Formula, System, Theory, Fe–Si distance for the 3 nearest Si atoms among the neighbors of Fe and of its initial site [Å], Spring constant for stretching between iron and each of the 3 closest silicon atoms adjacent to it or to its initial position [eV/Å²], Fe–C distance for the 3 nearest C atoms among the neighbors of Fe and of its initial site [Å], Spring constant for stretching between iron and each of the 3 closest carbon atoms adjacent to it or to its initial position [eV/Å²], Fe–Si distance (4th nearest Si among the neighbors of Fe and of its original site) [Å], Fe–Si stretching force constant for the 4th nearest Si among the neighbors of Fe and of its initial site [eV/Å²]
beta-SiC, "iron-for-carbon substitution, charge +2, 2 unpaired electrons, Fe relaxed off the site, like an interstitial beside a vacancy", r2SCAN meta-GGA, 2.15, 12.7, 2.30, 1.9, 2.80, -1.0